First-principles data

* HfAu2Mg [P4/mmm]: PBEsol density of electronic states g(E) within roughly 0.2 eV on either side of the Fermi level 0.703 states/eV per atom, average band velocity magnitude at EF 5.238 10⁵ m/s, free-carrier plasma energy averaged over all directions 6.341 eV, ωp (basal plane) 6.616 eV, Drude ħω_p (c-axis component) 5.752 eV, direction-averaged ρλ 8.556 10⁻¹⁶ Ω m²